a-Si:H supercell of composition H12Si108 (hydrogen atomic fraction 10%), reaction Si-Si + H2S → Si-SH + H-Si of one molecule with one Si-Si bond, at one 2.45 Å bond picked for a low product, with the attacked Si bonded to 1 H and 3 Si, and the leaving Si to 4 Si at angles of 109°, 119° and 122° to the bond | r2SCAN on r2SCAN+rVV10 geometries (remark: barely checked against measurements; a learned potential made the glass; other bonds change too; some cells of the glass have a lower form; probably about 0.2 eV too low, to judge by coupled cluster on molecules) | transition-state energy (relative to the free gas and the empty glass): 1.53 eV
amorphous In-Ga-Zn oxide (In:Ga:Zn = 4:2:3), In atom (bonded to 5 O; 3.20 Å from the defect) at an O vacancy with one H 3.7 Å away (charge -1; as H on metal; the missing O was bonded to 1 In, 1 Ga and 2 Zn; the metals nearest to the vacant site are Zn at 1.6 Å, In at 2.0 Å, In at 2.2 Å, Zn at 2.3 Å and Ga at 3.0 Å) | HSE06 on r2SCAN geometries (remark: such values missed their lab check, which had only other elements; a learned potential made the glass; it may ionize in a larger cell; metals trap two of the electrons, and in HSE06 such forms are almost never as stable as charge +1) | quadrupole coupling C_Q of ¹¹⁵In: 163 MHz
second intermediate in the aqueous cleavage of the Hf-O bond of Hf(OSiH3)2(OH)-OSiH3 (a cluster model of a silicate of Hf) by H3PO4, 3 further explicit waters, etchant at 1 mol/L, a path on which the metal first binds the new group; at this point: with the bond whole and a new group other than water on the metal | ωB97M-V/SMD//B3LYP-D4 | Hf-O Wiberg bond order (bond to the leaving group): 0.36 | intrinsic atomic orbital charge on the central Hf: 1.74 e | intrinsic atomic orbital charge on the leaving O: -0.85 e
gas-phase silylation Rh(hfac)(CO)2 + SiH2Cl2 → Rh(SiHCl2)(CO)2 + Hhfac, Hhfac: hexafluoroacetylacetone (enol), hfac: hexafluoroacetylacetonate | ωB97X-D3(BJ) | Rh-O distance (reacting bond in the first reactant): 2.05 Å | Rh-O Mayer bond order (reacting bond in the first reactant): 0.74 | Hirshfeld charge on the Rh in the first reactant: 0.25 e | H-Si distance (reacting bond in the second reactant): 1.47 Å | H-Si Mayer bond order (reacting bond in the second reactant): 0.94
bare ruthenium (0001) substrate, band of the C-C stretch of CH bonded to two C and Ru (the 3rd highest in wavenumber of 4 such; one mode per cell) at the reacting site after the step RuCp2 → C10H9Ru* + H* (RuCp2 dissociates at a C-H bond of a ring), A_cell = 1.0 nm² | r2SCAN+rVV10 (remark: not checked against measurements; the product may have lower forms) | infrared intensity (per cell, field normal to the surface): 3.9 km/mol
Si/Ti-terminated TiSi(210) with one Ti atom 5.1 Å below the surface replaced by Sn, lattice constants b < c < a | BEEF-vdW on rescaled rev-vdW-DF2 geometries (remark: the same calculation in rev-vdW-DF2 missed its lab check on pure metals) | substitution energy (Sn taken from solid α-Sn, Ti returned to solid Ti): 4.66 eV
Al7BN8 (Cm), Ta in an interstitial position (Ta(i)), ordered alloy | HSE06 hybrid DFT (remark: the guest may have taken a host atom's site) | distance from the Ta atom to its nearest neighbour, N (charge +3): 1.96 Å | distance from the Ta atom to its nearest neighbour, N (charge +2): 2.05 Å
HfZrO4 (Pc), Al on Zr's site next to W on Hf's site, polar orthorhombic phase, Hf and Zr in alternate (001) planes, charge -1, spin 1, about C1 symmetry, nucleus: O with 1 W at 2.03 Å, 1 Hf at 2.12 Å and 1 Zr at 2.16 Å, 2.03 Å from the atom with the most spin | DD-PBE0 on HSE06 geometries | isotropic ¹⁷O hyperfine coupling a: 2.06 MHz | axial ¹⁷O hyperfine coupling b (A∥ = a + 2b): 2.37 MHz | quadrupole coupling eQVzz/h of ¹⁷O: 2.73 MHz | net spin on the atom (in its Voronoi cell): 0.078 electrons
the reaction CH3CH(CH3)OH* → CH3CH(CH3)O* + H* on Mo(110) precovered with 2.3 acac per nm², 1.75 nm² cell, acac: acetylacetonate | RPBE//rev-vdW-DF2 (remark: the layer has a lower arrangement that the search missed; the reactant is unbound in this method, so this means little) | activation barrier from the adsorbed reactant: 0.11 eV
magnesium- and tungsten-codoped wurtzite GaN, with 25% and 8.33% of cation sites occupied, respectively, zero stress, single Ga32Mg12W4N48 SQS, lowest-energy unconstrained switching path found, 48 f.u. reversed | DFT (PBEsol) (remark: not checked against measurements) | switching barrier: 102.2 meV per formula unit
hydroxylated rutile SnO2(110), with 4.7 terminal OH and 4.7 bridging OH per nm², ordered monolayer of the aminosilane C22H49NSi (O-H* + R-SiMe2(NMe2) → O-SiMe2R* + HNMe2, R = octadecyl), 2.33 molecules/nm², 1 per cell | BEEF-vdW on rev-vdW-DF2 geometries (remark: not checked against measurements; sensitive to the slab's thickness) | reaction energy per molecule (from the uncoated surface and the gas, negative if favourable): -1.67 eV
regular Al-O bond near the interface of Al2O3 on 4H-SiC(0001), 1.3 Å into the amorphous Al2O3 from interface 1, the Si face, (0001), of 4H-SiC against Al2O3, total charge 0, reaction: among the atoms of Al-O + HF, a step that breaks O-H and forms O-H | HSE06 hybrid DFT (remark: one path at one site in one model; a more direct path may be much lower; not checked against measurements) | energy of the transition state relative to the neutral site alone and HF in the gas: 0.42 eV